formula	space group	system	theory	remark	result	experimental value
LuAu3	Pmmn	-	DFT (PBEsol)	-	mean atomic volume 18.5 Å^3/atom	-
Li3PSO3	Cm	-	MACE-MPA-0 (machine-learned potential)	-	maximum zone-centre phonon frequency ω_max of the modelled cell 970.6 cm^-1	-
TaMoS3Te	Imm2	neutral Mo-on-Te antisite, 24-atom cell	hybrid DFT (HSE06)	doubtful: the cell, or its vacuum, may be too small for this result	DOS near E_F (about ±0.4 eV) 0.160 states/eV per atom	-
Sc2Se3 (scandium(III) selenide)	P-31c	point defect O_i×, periodic cell with 40 atoms	HISS	-	calculated largest spacing between adjacent energy levels near the Fermi level 2.220 eV; calculated HOMO-LUMO energy gap ΔE_HL 2.220 eV	undoped Sc2Se3 (Fddd): band gap 2.13 eV